formula, case, functional, remark, C_Q (e²qQ/h) of ¹⁷O [MHz]
InGaZnO₄ quenched into the amorphous state at 3 K ps⁻¹, "O atom (bonded to 1 In, 2 Ga and 1 Zn; 2.71 Å from the defect) at an O vacancy holding one H (charge -1; as H on metal; the missing O was bonded to 1 In, 1 Ga and 2 Zn; nearest metals Ga at 1.7 Å, Zn at 1.9 Å, In at 2.4 Å, Zn at 2.5 Å and Ga at 3.5 Å)", LAK on r2SCAN geometries, "such values missed their lab check; a learned potential made the glass; it may ionize in a larger cell; metals trap two of the electrons, and in HSE06 such forms are almost never as stable as charge +1", -3.93